- InGaSbBi (R3m, No. 160): PW91 theoretical energy gap 0.0 eV
- Sb8Te9 (R-3m), -1% uniaxial strain along [11-20]: PBE+D3(BJ) strain energy 0.489 meV per atom, uniaxial tensile stress (negative in compression) -0.502 GPa
- Ni8SiGe3 (P-6m2), at 12 GPa: r²SCAN density of states N(E) averaged over approximately E_F ± 0.4 eV 0.481 states/eV per atom
- MoSO₄ (Cmmm, No. 65): PBEsol density 5.054 g cm⁻³, mean distance to the closest neighbouring atom 1.895 angstrom, cell parameter a 6.454 angstrom, unit cell dimension b 6.508 angstrom, lattice constant c 3.004 angstrom, average distance from the S site to its 6 nearest neighbors 1.957 angstrom
- L12 Pd3Fe (Pm-3m): PBE density 10.60 g cm⁻³, mean distance to the closest neighbouring atom 2.749 angstrom, cell parameter a 3.888 angstrom, average distance from the Pd site to its 12 nearest neighbors 2.749 angstrom [observed: a = 3.848 Å (L1_2)]
- Sr₂ZrRuO₆ (P4/mmm, No. 123), P = 8 GPa: RPBE (remark: doubtful) density of states N(E) averaged over approximately E_F ± 0.2 eV 0.341 states/eV per atom, highest spin magnetic moment among all atomic sites 1.088 μB
- CdZn₄S₃Se₂ (R3m, No. 160): r²SCAN heat of formation -0.9 eV/atom
- Mg₃Ag₄In (R-3m, No. 166): r²SCAN atomic volume 18 A^3/atom